Calculated properties

The (11-20) surface of rhombohedral Mg2YCu2Ge2 (No. 166) (d_slab = 6.3 Å) was studied in DFT (r2SCAN) (remark: doubtful: the cells may differ in a second way, such as a distortion that only some of them made, so their differences needn't come from the stated change), where its vacuum work function equals 4.2 eV.
Within DFT (r2SCAN), a sheet of Zr6S3Se8Cl (far pair) (remark: doubtful) is found to have a vacuum work function of 5.0 eV.
The (010) surface of Ca6Pd5Ag (Cmmm) (7.4 Å film) was studied in DFT (LDA), where its vacuum work function equals 2.7 eV.
A freestanding sheet of monoclinic ThBrCl (No. 11) (2 layers thick) was studied in HSE06+D3(BJ), where its vacuum work function equals 4.7 eV.
The (10-10) surface of trigonal PtNi5 (No. 164) (d_slab = 8.9 Å) was studied in hybrid DFT (HSE06), where its vacuum work function equals 4.5 eV.
The (110) surface of WIr2Ga (P4/mmm) (6.0 Å film) was studied in r2SCAN+SOC, where its vacuum work function equals 4.9 eV.
A neutral S vacancy (site 2 of 4) in a sheet of Hf3Ti2S4Se6 (30-atom cell) was studied in rev-vdW-DF2, where its vacuum work function equals 5.2 eV.
Within DFT (PBEsol), substitutional vanadium on the hafnium site (next to 2 S and 4 Se) in a sheet of Hf2Zr3S7Se3 (sublattice concentration 1/4) (remark: doubtful: the cell isn't fully relaxed) is found to have a vacuum work function of 5.7 eV.
Within DFT (r2SCAN), a (100)-cut slab of CaMgPt2Al (around 10 angstroms thick, outermost aluminum swapped out for gallium) is found to have a vacuum work function of 3.7 eV.
Within DFT (PBEsol), the (100) surface of YTiGe (I4/mmm) (4.0 Å film) is found to have a vacuum work function of 3.3 eV.
The (110) surface of tetragonal Ta3NbMo2 (No. 123) (d_slab = 6.8 Å) was studied in hybrid DFT (HSE06), where its vacuum work function equals 4.8 eV.
The (110) surface of tetragonal AuZn2Ga (No. 123) (d_slab = 4.9 Å) was studied in HSE12 (remark: doubtful), where its vacuum work function equals 4.4 eV.
The (101) surface of tetragonal Mg3Zr4 (No. 139) (d_slab = 9.1 Å) was studied in DFT (PBEsol), where its vacuum work function equals 3.5 eV.
Within DFT (r2SCAN), the (11-20) surface of hexagonal LaPtAs (No. 187) (d_slab = 4.3 Å) is found to have a vacuum work function of 3.6 eV.
Within hybrid DFT (HSE06), the (110) surface of tetragonal RhCu4Zn5 (No. 123) (d_slab = 8.3 Å) is found to have a vacuum work function of 4.6 eV.
Within DFT (LDA), the (101) surface of tetragonal La2PdO2 (No. 139) (d_slab = 11.3 Å) is found to have a vacuum work function of 2.4 eV.
Within DFT (PBEsol), the (10-10) surface of rhombohedral Sc4Rh2CuZn (No. 166) (d_slab = 6.6 Å) is found to have a vacuum work function of 3.5 eV.
Within r2SCAN+SOC, the (110) surface of Cs2TaBr6 (Fm-3m) (7.5 Å film) is found to have a vacuum work function of 3.8 eV.
The (001) surface of monoclinic Tl2WCl4Br2 (No. 12) (d_slab = 11.4 Å) was studied in rev-vdW-DF2, where its vacuum work function equals 4.7 eV.
Within DFT (PBEsol), the (0001) surface of hexagonal Ag3Sn (No. 194) (d_slab = 9.5 Å) (remark: doubtful) is found to have a vacuum work function of 4.4 eV.
Within r2SCAN+SOC, the (11-20) surface of rhombohedral Sc2ZrN2 (No. 166) (d_slab = 6.4 Å) is found to have a vacuum work function of 3.0 eV.
Within DFT (r2SCAN), the (100) surface of tetragonal PtCu3 (No. 139) (d_slab = 7.4 Å) is found to have a vacuum work function of 4.9 eV.
Within DFT (LDA), the (11-20) surface of rhombohedral Ag4Al3 (No. 166) (d_slab = 5.8 Å) is found to have a vacuum work function of 4.2 eV.
The (100) surface of tetragonal La2YNi2B2N3 (No. 139) (d_slab = 3.6 Å) was studied in HISS, where its vacuum work function equals 2.7 eV.